Within r2SCAN+rVV10, the etch step (*O)SiF3 + HF(g) + HF(g) → *OH + HF(g) + SiF4(g) (HF breaking the last Si-O back bond, with a second HF as the proton's relay; once the site has reacted with 2 HF) on (101)-oriented SiO2 in the alpha-cristobalite phase with 4.9 surface F atoms per nm² (periodic slab with a lateral area of 1.63 nm²) (remark: charges from the smooth valence density) is found to have a q_Bader(reacting Si) at the TS of 3.29 e and a q_Bader(reacting O) at the TS of -1.55 e.
The etch step (*N)2(*NH)SiF + HF(g) + NH3(g) → (*N)2SiF2···*NH2 + NH3(g) (HF adding across the Si-N back bond (to *NH), with NH3 as the proton's relay) on β-Si3N4(0001) passivated by 6.0 OH and 6.0 NH per nm² (lateral cell area of 1.50 nm²) was studied in r2SCAN+rVV10 (remark: the surface is metastable, as it has a lower form), where its net Bader charge on the reacting Si atom at the saddle point equals 3.28 e and its net Bader charge on the reacting F atom at the saddle point equals -0.87 e.